Formula; Symmetry; Method; ΔEf [eV atom⁻¹]; experiment
AlZn2Ag4Ca; No. 166; DFT (r2SCAN); -0.10; -
Ga4Zn3RhSr2; No. 115; DFT (r2SCAN); -0.45; -
Rb3TlMn2Cl9; P-3m1; r2SCAN+U+rVV10; -1.76; -
MoSi; No. 198; DFT (r2SCAN); -0.32; -
PdPtCuSn; I-4m2; DFT (r2SCAN); -0.38; -
EuYAl6B8O24; No. 5; DFT (r2SCAN); -3.04; -
Hg3AsS4Br; P63mc; DFT (r2SCAN); -0.28; -
Pt2NiO6; No. 162; r2SCAN+U; -0.68; -
CaTi2N3; Immm; DFT (r2SCAN); -1.71; -
C8H6AgN3O2; No. 14; r2SCAN+rVV10; -0.12; -
Cd3Tl5Cl12; No. 189; r2SCAN+rVV10; -1.27; -
BaS2; No. 15; r2SCAN+rVV10; -1.69; -
Ga6V10N; No. 162; DFT (r2SCAN); -0.44; -
Al8Cr4Pr; No. 139; DFT (r2SCAN); -0.30; -
CaLaAl3O7; Cmm2; DFT (r2SCAN); -3.44; -
LaTlSiSe4; No. 11; r2SCAN+rVV10; -1.23; -
Sr11P10; No. 71; r2SCAN+rVV10; -1.25; -
Hf2SbAs; No. 194; DFT (r2SCAN); -0.92; -
CaICl2; No. 2; r2SCAN+rVV10; -2.02; -
CaWO4; I41/amd; DFT (r2SCAN); -2.82; CaWO4 (scheelite, I41/a): formation enthalpy -1645.2 kJ/mol (298.15 K)
K2AcPu3O12; R-3m; DFT (r2SCAN); -2.70; -
YHo3Li4S8; No. 166; DFT (r2SCAN); -2.13; -
Np3AcCs2O12; No. 12; r2SCAN+U; -2.92; -
PuO2H; No. 11; DFT (r2SCAN); -2.56; -
NbK2F6; No. 136; DFT (r2SCAN); -3.24; -
TiCrN2; No. 166; DFT (r2SCAN); -1.37; -
Mo6Nb5Sc; No. 71; DFT (r2SCAN); -0.03; -
Y2CeNa3O6; No. 12; r2SCAN+U; -3.06; -
Y3P; No. 62; r2SCAN+rVV10; -0.88; -
ZnGa2S4; I-42m; DFT (r2SCAN); -0.88; -
LaYMn2Si2; P4mm; DFT (r2SCAN); -0.62; -
BiCaF5; No. 15; DFT (r2SCAN); -3.17; -